Computed values

[PBE] SnPbSe₂ in P4/mmm (remark: doubtful: it includes the strain energy of another functional's geometry): energy relative to the composition-weighted average of PbSe and SnSe in their Fm3̄m forms = 6.775 meV per atom
[PBEsol] SnPb₃Se₄ in Pm3̄m (remark: doubtful: the cell and its end members may not have kept one structure): energy relative to the composition-weighted average of PbSe and SnSe in their Fm3̄m forms = 5.368 meV per atom